First-principles data

| Crystal | Space group | System | Functional | Remark | Surface formation energy [J/m^2] |
|---|---|---|---|---|---|
| YCu3Ga2(10-10) | P63/mmc | 3.5 Å thick film | DFT-LDA | doubtful: it includes the strain energy of another functional's geometry | 1.9 |
| Hf4InGaN2 | P-6m2 | (11-20) surface, 4.8 Å film | HSE06 hybrid DFT | doubtful: it includes the strain energy of another functional's geometry | 1.9 |
| Pd4Ag(001) | Immm | 13.8 Å thick film | r2SCAN meta-GGA | - | 1.8 |
| WFePt2 | P4/mmm | (110) surface, 7.7 Å film | EAM (force field) | - | 2.4 |
| Cs2TlSb(010) | Imm2 | 9.4 Å thick film | PBEsol+D3(BJ) | doubtful: it includes the strain energy of another functional's geometry | 0.4 |
| InVSe2(11-20) | P-6m2 | 4.9 Å thick film | HISS | doubtful: it includes the strain energy of another functional's geometry | 0.6 |
| SrZn2GeSi(100) | I4mm | 6.5 Å thick film | DFT (PBEsol) | - | 1.0 |
| LiI | Fm-3m | (110) surface, 6.3 Å film | r2SCAN+rVV10 | - | 0.3 |
| Ba2LaRh | P4/nmm | (101) surface, 12.0 Å film | PET-MAD-S 1.6 (machine-learned potential) | - | 0.5 |
| ScAuSn(10-10) | P63mc | 15.7 Å thick film | DFT (PBEsol) | - | 1.5 |
| Sc2Rh6B | Fm-3m | (111) surface, 4.6 Å film | HSEsol | doubtful: it includes the strain energy of another functional's geometry | 2.4 |
| YTi2Ru3(110) | P4/mmm | 8.8 Å thick film | BLYP | doubtful: it includes the strain energy of another functional's geometry | 1.5 |
| MgCd4S3Se2(11-20) | R3m | 6.3 Å thick film | r2SCAN meta-GGA | - | 0.5 |
| Zr2Se(11-20) | P63/mmc | 3.5 Å thick film | PET-MAD-S 1.6 (machine-learned potential) | - | 1.5 |
| NaBa2RuO6 | Fm-3m | (110) surface, 8.7 Å film | r2SCAN+rVV10 | doubtful: it includes the strain energy of another functional's geometry | 0.9 |
| ScGeTe(100) | P4/nmm | 17.2 Å thick film | r2SCAN+SOC | doubtful: it includes the strain energy of another functional's geometry | 0.9 |